Computed values

With rev-vdW-DF2, we obtain for the band of the rock of GeH3 bonded to Si (mixed with the motion of the slab's own bonds; 4 modes per cell) at the reacting site after the step Ge2H6(g) → GeH3* + GeH3* (at the two atoms of one dimer (bare Si and bare Si)) on otherwise H-covered Si(001)-2×1 (2.4 nm² cell) (remark: not checked against measurements; the product may have lower forms) an infrared intensity (per cell, field normal to the surface) of 0.9 km/mol.